Calculated properties

Q: What does MACE-MPA-0 (machine-learned potential) give for the strontium zinc sulfide SrZn4S5 (No. 12)?
A: The volume is 19.4 Å^3/atom.

Q: What does SCAN+rVV10 give for the Mo-Ni-Al compound MoNi2Al (No. 123) (using the MoRu2Al cell parameters)?
A: The near-Fermi-level density of states (DOS, window half-width ≈ 0.2 eV) is 1.023 states/eV per atom and the mean carrier speed at the Fermi energy is 3.191 10⁵ m/s.

Task: estimate the DD-RSH-CAM result for hexagonal La2O3 (P-3m1) (+3% uniaxial strain along [11-20], other dimensions held).
Answer: calculated direct gap E_g,dir 6.608 eV
In the lab, La2O3 (C-form, Ia-3) shows an optical gap of 5.6 eV (film, onset of strong absorption, UV absorption edge).

Task: estimate the PET-OMAD-S (machine-learned potential) result for the Rh-Pt compound RhPt2 (No. 164).
Answer: second-order elastic constant C44 84.70 GPa, ν_H 0.341, v_L (polycrystal) 4.577 km s⁻¹, polycrystalline shear wave velocity 2.246 km s⁻¹ and Debye characteristic temperature from elastic data 308.0 K

Q: What does HSE give for the Ni-Zn compound NiZn2 (No. 164)?
A: The calculated bandgap energy is 0.00 eV.

Task: estimate the r²SCAN result for the cobalt gallium sulfide CoGaS (No. 31).
Answer: volume 14.2 Å^3/atom

Q: What does SOGGA give for magnesium gallium selenide (MgGa2Se4) (No. 111)?
A: The softest optical mode frequency at q = 0 (negative if unstable) is 71.59 cm^-1.

Q: What does SevenNet-l3i5+D3(BJ) (machine-learned potential) give for the beryllium zinc sulfide BeZnS2 (No. 31)?
A: The enthalpy of formation is -1.00 eV atom⁻¹.

Task: estimate the GGA-PBEsol result for L-Mg2NF (external pressure of 10 GPa).
Answer: softest optical mode frequency at q = 0 (negative if unstable) 114.9 cm^-1, κ_l,avg (300 K) 19.20 W m-1 K-1, κ_lat ⊥ c at 300 K 22.11 W m-1 K-1, κ_L along the c axis at 300 K 13.36 W m-1 K-1 and κ_l,avg (300 K, no isotope scattering) 19.74 W m-1 K-1

Task: estimate the GGA-PBEsol result for the magnesium silver zinc selenide MgAgZn2Se4 (No. 121).
Answer: second-order elastic constant C11 55.58 GPa, second-order elastic constant C12 56.38 GPa, second-order elastic constant C13 54.04 GPa, second-order elastic constant C33 80.78 GPa and second-order elastic constant C44 18.89 GPa

Q: What does PET-OMat-S (machine-learned potential) give for the indium gallium scandium nitride InGaSc4N6 (No. 8)?
A: The softest optical mode frequency at q = 0 (negative if unstable) is 110.3 cm^-1.

Q: What does HSE give for the Mg-Ag-Ga compound Mg6AgGa (No. 139)?
A: The near-Fermi-level density of states (DOS, window half-width ≈ 0.2 eV) is 0.305 states/eV per atom.

Q: What does WC give for the Mo-Ru-Ni compound MoRu2Ni2 (No. 107)?
A: The near-Fermi-level density of states (DOS, window half-width ≈ 0.2 eV) is 1.181 states/eV per atom.

Q: What does r²SCAN give for the Ba-Sr-Pd-Ga compound BaSrPdGa (No. 160)?
A: The near-Fermi-level density of states (DOS, window half-width ≈ 0.2 eV) is 1.010 states/eV per atom and the mean carrier speed at the Fermi energy is 3.141 10⁵ m/s.

Q: What does DFT-LDA give for Sn2TiSe4Te2 (C2/m)?
A: The calculated bandgap energy is 0.00 eV.

Task: estimate the r²SCAN result for LaPdIrGe2 (I-4m2) (on the lattice of LaCoIrGe2).
Answer: mean nearest-neighbour (NN) spacing 2.615 Å and mean Pd-site bond distance (CN = 4) 2.474 Å